At the r²SCAN+U shifted to the HSE06 gap level, KMnP₄O₁₂ [C2/m] shows a threshold energy for direct absorption of 1 per micrometer of 3.97 eV, a theoretical E_onset − Eg of 0.35 eV, a threshold energy for direct absorption of 10 per micrometer of 5.53 eV, a direct optical absorption coefficient α at λ = 589 nm of 0.00 per μm and an ideal solar cell efficiency η (thickness L = 0.5 μm, direct absorption) of 0.1 %.
According to r²SCAN shifted to the HSE06 gap, CaP₂O₆ [Cc] has a threshold energy for direct absorption of 1 per micrometer of 8.27 eV, a theoretical E_onset − Eg of 0.57 eV, a threshold energy for direct absorption of 10 per micrometer of 9.25 eV, a direct optical absorption coefficient α at λ = 589 nm of 0.00 per μm and an ideal solar cell efficiency η (thickness L = 0.5 μm, direct absorption) of 0.0 %.